AlN, W incorporated on the Al sublattice, net spin 1 μB at charge +2 and 2 μB at charge +1 by DD-r2SCAN (remark: from an extrapolated curve; such barriers missed their lab check, and real ones can be far lower) => classical h⁺ capture barrier (CCD curve crossing, q_initial = +1) 1.04 eV
beta-Ga2O3, Li incorporated on the Ga sublattice neighboring a missing O atom, on the O site with 3 Ga neighbours at a mean 1.91 Å and the Ga site with 6 O neighbours at a mean 2.00 Å, net spin 1 μB at charge -1 and 0 μB at charge -2, in a metastable form at charge -2 by DD-r2SCAN (remark: one charge is never the lowest (negative U); one vibration describes it poorly; such barriers missed their lab check, and real ones can be far lower) => classical electron-capture energy barrier from the crossing of the configuration-coordinate curves, initial charge -1 0.02 eV, Marcus barrier for electron capture in charge state -1 0.05 eV
GaN, Cd incorporated on the Ga sublattice neighboring Cd incorporated on the Ga sublattice, net spin 1 μB at charge -1 and 0 μB at charge -2 by HISS (remark: the pair isn't bound at some charges; from an extrapolated curve; such barriers missed their lab check, and real ones can be far lower) => classical h⁺ capture barrier (CCD curve crossing, q_initial = -2) 1.02 eV
sapphire (Al2O3), Hg incorporated on the Al sublattice, net spin 2 μB at charge +1 and 1 μB at charge 0 by hybrid DFT (HSE06) (remark: such barriers missed their lab check, and real ones can be far lower) => classical h⁺ capture barrier (CCD curve crossing, q_initial = 0) 0.12 eV, Marcus barrier for hole capture in charge state 0 0.08 eV
alpha-quartz SiO2 (space group P3221), Ge on Si's site next to interstitial Na, net spin 1 μB at charge 0 and 0 μB at charge -1, in a metastable form at charge -1 by DD-r2SCAN (remark: one charge is never the lowest (negative U); such barriers missed their lab check, and real ones can be far lower) => classical electron-capture energy barrier from the crossing of the configuration-coordinate curves, initial charge 0 0.25 eV, Marcus barrier for electron capture in charge state 0 0.19 eV
β-Si3N4, Tc incorporated on the Si sublattice, net spin 1 μB at charge -2 and 0 μB at charge -3, in a metastable form at charge -3 by HISS (remark: one charge is never the lowest (negative U); a lower electronic state was found; such barriers missed their lab check, and real ones can be far lower) => classical electron-capture energy barrier from the crossing of the configuration-coordinate curves, initial charge -2 0.20 eV, Marcus barrier for electron capture in charge state -2 0.19 eV
rutile SnO2 (space group P42/mnm), Mn on Sn's site, net spin 4 μB at charge +1 and 3 μB at charge 0 by HISS (remark: such barriers missed their lab check, and real ones can be far lower) => classical electron-capture energy barrier from the crossing of the configuration-coordinate curves, initial charge +1 0.66 eV, Marcus barrier for electron capture in charge state +1 0.66 eV, classical h⁺ capture barrier (CCD curve crossing, q_initial = 0) 0.02 eV, Marcus barrier for hole capture in charge state 0 0.02 eV
monoclinic HfO2 (space group P21/c), W on Hf's site next to interstitial H, net spin 2 μB at charge -1 and 1 μB at charge -2, in a metastable form at charge -1 by HISS (remark: such barriers missed their lab check, and real ones can be far lower) => classical electron-capture energy barrier from the crossing of the configuration-coordinate curves, initial charge -1 0.05 eV, Marcus barrier for electron capture in charge state -1 0.07 eV
GaAs, Se incorporated on the As sublattice neighboring a missing As atom, net spin 1 μB at charge +1 and 0 μB at charge 0 by hybrid DFT (HSE06) (remark: one charge is never the lowest (negative U); one vibration describes it poorly; such barriers missed their lab check, and real ones can be far lower) => classical h⁺ capture barrier (CCD curve crossing, q_initial = 0) 0.02 eV
rutile TiO2 (space group P42/mnm), Rh on Ti's site, net spin 2 μB at charge +1 and 1 μB at charge 0, in a metastable form at charge +1 and 0 by HISS (remark: depends on the cell's size; such barriers missed their lab check, and real ones can be far lower) => classical electron-capture energy barrier from the crossing of the configuration-coordinate curves, initial charge +1 1.66 eV, Marcus barrier for electron capture in charge state +1 1.68 eV
AlAs, Al-on-As antisite defect, net spin 1 μB at charge -1 and 0 μB at charge -2 by DD-r2SCAN (remark: the carrier changes its orbital on the way; such barriers missed their lab check, and real ones can be far lower) => classical electron-capture energy barrier from the crossing of the configuration-coordinate curves, initial charge -1 0.09 eV, Marcus barrier for electron capture in charge state -1 0.09 eV, Marcus barrier for hole capture in charge state -2 1.98 eV
4H-SiC (space group P63mc), C on Si's site next to a vacancy of Si, on the hexagonal site of Si and the quasi-cubic site of Si, net spin 0 μB at charge 0 and 1 μB at charge -1, in a metastable form at charge -1 by DFT (r2SCAN) (remark: the spin is unsure; may be a broken-symmetry spin state; from an extrapolated curve; such barriers missed their lab check, and real ones can be far lower) => classical electron-capture energy barrier from the crossing of the configuration-coordinate curves, initial charge 0 1.42 eV
MgO, C incorporated on the O sublattice, net spin 2 μB at charge 0 and 1 μB at charge -1 by hybrid DFT (HSE06) (remark: the carrier changes its orbital on the way; from an extrapolated curve; such barriers missed their lab check, and real ones can be far lower) => classical electron-capture energy barrier from the crossing of the configuration-coordinate curves, initial charge 0 0.53 eV, classical h⁺ capture barrier (CCD curve crossing, q_initial = -1) 1.41 eV
fluorite CaF2, Y incorporated on the Ca sublattice, net spin 1 μB at charge 0 and 0 μB at charge -1, in a metastable form at charge 0 by hybrid DFT (HSE06) (remark: one charge is never the lowest (negative U); such barriers missed their lab check, and real ones can be far lower) => classical electron-capture energy barrier from the crossing of the configuration-coordinate curves, initial charge 0 0.02 eV, Marcus barrier for electron capture in charge state 0 0.02 eV
hexagonal BN, missing B atom, net spin 1 μB at charge -2 and 0 μB at charge -3, in a metastable form at charge -3 by DFT (r2SCAN) (remark: an unsure charge correction; such barriers missed their lab check, and real ones can be far lower) => classical electron-capture energy barrier from the crossing of the configuration-coordinate curves, initial charge -2 0.06 eV, Marcus barrier for electron capture in charge state -2 0.06 eV
m-ZrO2, Ir incorporated on the Zr sublattice, net spin 0 μB at charge -1 and 1 μB at charge -2 by DFT (r2SCAN) (remark: a lower electronic state was found; one charge is never the lowest (negative U); one vibration describes it poorly; the carrier changes its orbital on the way; from an extrapolated curve; such barriers missed their lab check, and real ones can be far lower) => classical electron-capture energy barrier from the crossing of the configuration-coordinate curves, initial charge -1 0.78 eV, Marcus barrier for electron capture in charge state -1 0.38 eV
GaP, native Ga interstitial, net spin 0 μB at charge +1 and 1 μB at charge 0 by DD-r2SCAN (remark: one charge is never the lowest (negative U); one vibration describes it poorly; from an extrapolated curve; such barriers missed their lab check, and real ones can be far lower) => classical electron-capture energy barrier from the crossing of the configuration-coordinate curves, initial charge +1 0.18 eV, Marcus barrier for electron capture in charge state +1 0.09 eV
Si, N on a lattice site neighboring S on a lattice site, net spin 0 μB at charge +1 and 1 μB at charge 0 by DFT (r2SCAN) (remark: depends on the cell's size; such barriers missed their lab check, and real ones can be far lower) => classical electron-capture energy barrier from the crossing of the configuration-coordinate curves, initial charge +1 0.06 eV, Marcus barrier for electron capture in charge state +1 0.04 eV
bixbyite In2O3 (space group Ia-3), Mg on In's site next to a vacancy of O, on the In site with 6 O neighbours at a mean 2.19 Å, net spin 1 μB at charge +2 and 0 μB at charge +1, in a metastable form at charge +1 by HISS (remark: the host also self-traps holes; from an extrapolated curve; such barriers missed their lab check, and real ones can be far lower) => classical h⁺ capture barrier (CCD curve crossing, q_initial = +1) 0.09 eV, Marcus barrier for hole capture in charge state +1 0.10 eV
zinc-blende GaSb (space group F-43m), O on Sb's site, net spin 1 μB at charge 0 and 0 μB at charge -1, in a metastable form at charge -1 by DFT (r2SCAN) (remark: one charge is never the lowest (negative U); such barriers missed their lab check, and real ones can be far lower) => classical electron-capture energy barrier from the crossing of the configuration-coordinate curves, initial charge 0 0.02 eV, Marcus barrier for electron capture in charge state 0 0.02 eV, Marcus barrier for hole capture in charge state -1 0.02 eV
tetragonal SrTiO3 (space group I4/mcm), Pt incorporated on the Ti sublattice, net spin 0 μB at charge 0 and 1 μB at charge -1 by hybrid DFT (HSE06) (remark: depends on the cell's size; may include a distortion of the host itself; such barriers missed their lab check, and real ones can be far lower) => classical h⁺ capture barrier (CCD curve crossing, q_initial = -1) 0.66 eV
InGaZnO4 (space group P2/m), Mg on Zn's site next to N on O's site, with its cations ordered, on the O site with 2 Ga + 2 Zn neighbours at a mean 2.03 Å, net spin 1 μB at charge +2 and 0 μB at charge +1, in a metastable form at charge +2 by HISS (remark: one charge is never the lowest (negative U); the pair isn't bound at some charges; such barriers missed their lab check, and real ones can be far lower) => classical electron-capture energy barrier from the crossing of the configuration-coordinate curves, initial charge +2 0.08 eV, Marcus barrier for electron capture in charge state +2 0.09 eV, Marcus barrier for hole capture in charge state +1 0.00 eV
HfZrO4 (space group Pc), Rh on Hf's site, net spin 1 μB at charge -4 and 0 μB at charge -5, in a metastable form at charge -5 by DFT (r2SCAN) (remark: it has rearranged away from the named sites; one charge is never the lowest (negative U); such barriers missed their lab check, and real ones can be far lower) => classical electron-capture energy barrier from the crossing of the configuration-coordinate curves, initial charge -4 0.15 eV, Marcus barrier for electron capture in charge state -4 0.15 eV
zinc-blende SiGe, C incorporated on the Si sublattice neighboring H in an interstitial position, an ordered alloy, net spin 1 μB at charge 0 and 0 μB at charge -1, in a metastable form at charge -1 by DD-r2SCAN (remark: the same atoms are lower as another defect; such barriers missed their lab check, and real ones can be far lower) => classical electron-capture energy barrier from the crossing of the configuration-coordinate curves, initial charge 0 0.02 eV, Marcus barrier for electron capture in charge state 0 0.00 eV, Marcus barrier for hole capture in charge state -1 0.71 eV